Simulation summary

Formula, Symmetry, Case, Theory, Remark, Result
YK3B2O6, Pnnm, "Cl replacing O (Cl_O) (site 2 of 2), 1 in every 24 substituted", HSE, -, theoretical widest DOS gap near the Fermi level E_F 4.201 eV; total magnetization of the cell 1 μ_B; maximum local spin moment 0.011 μ_B
Na2FrSbS4, I-42m, -, HSE, -, theoretical widest DOS gap near the Fermi level E_F 3.455 eV; theoretical ε(lowest unoccupied) − ε(highest occupied) 3.455 eV
BiTlLi2Cl6, R-3, -, HSE, -, theoretical widest DOS gap near the Fermi level E_F 4.255 eV; theoretical ε(lowest unoccupied) − ε(highest occupied) 4.255 eV
HgAg2Se2, C2/m, -, optPBE-vdW, -, theoretical widest DOS gap near the Fermi level E_F 0.669 eV; theoretical ε(lowest unoccupied) − ε(highest occupied) 0.669 eV
pyrochlore-type scandium pyrosilicate, -, "Cd replacing Sc (Cd_Sc), 1 in every 8 substituted", HSE, -, theoretical widest DOS gap near the Fermi level E_F 5.217 eV; theoretical ε(lowest unoccupied) − ε(highest occupied) 0.000 eV; total magnetization of the cell 1 μ_B; maximum local spin moment 0.139 μ_B
TiSr5BaO8, P4/mmm, middle impurity pair, SOGGA, -, theoretical widest DOS gap near the Fermi level E_F 2.762 eV; theoretical ε(lowest unoccupied) − ε(highest occupied) 2.762 eV
Ag2BeSiSe4, I-4, "Te replacing Se (Te_Se), 1 in every 16 substituted", HSE, -, theoretical widest DOS gap near the Fermi level E_F 2.371 eV; theoretical ε(lowest unoccupied) − ε(highest occupied) 2.371 eV
NaTlS3, Cm, -, HSE, -, theoretical widest DOS gap near the Fermi level E_F 1.942 eV; theoretical ε(lowest unoccupied) − ε(highest occupied) 1.942 eV
InAlSe3, Cmc21, "neutral In-on-Al antisite, 30-atom cell", evGW@r2SCAN, -, theoretical widest DOS gap near the Fermi level E_F 2.130 eV; theoretical ε(lowest unoccupied) − ε(highest occupied) 2.130 eV
Sr2TeI2, P-3m1, -, r²SCAN, -, theoretical widest DOS gap near the Fermi level E_F 3.133 eV; theoretical ε(lowest unoccupied) − ε(highest occupied) 3.133 eV
KNdW2O8 (potassium neodymium double tungstate), C2/m, -, DD-RSH-CAM, doubtful, theoretical widest DOS gap near the Fermi level E_F 6.310 eV; theoretical ε(lowest unoccupied) − ε(highest occupied) 6.310 eV
PdCs2H4, P4_2/mnm, "neutral Pd vacancy (V_Pd), 28-atom host supercell", LAK, -, theoretical widest DOS gap near the Fermi level E_F 2.234 eV; theoretical ε(lowest unoccupied) − ε(highest occupied) 2.234 eV
ThBaCs2S4, P2/m, -, DFT-LDA, -, theoretical widest DOS gap near the Fermi level E_F 1.983 eV; theoretical ε(lowest unoccupied) − ε(highest occupied) 1.983 eV
Ga3InTeSe3, P3m1, "Bi replacing Te (Bi_Te), 1 in every 4 substituted", HSEsol, -, theoretical widest DOS gap near the Fermi level E_F 0.318 eV; theoretical ε(lowest unoccupied) − ε(highest occupied) 0.000 eV
HgZn3STe3, P3m1, -, HSE, -, theoretical widest DOS gap near the Fermi level E_F 0.501 eV; theoretical ε(lowest unoccupied) − ε(highest occupied) 0.501 eV
tetragonal barium tungsten oxide, -, "Ni replacing W (Ni_W), 1 in every 8 substituted", HSE, -, theoretical widest DOS gap near the Fermi level E_F 1.829 eV; theoretical ε(lowest unoccupied) − ε(highest occupied) 1.803 eV; total magnetization of the cell 4 μ_B; maximum local spin moment 1.217 μ_B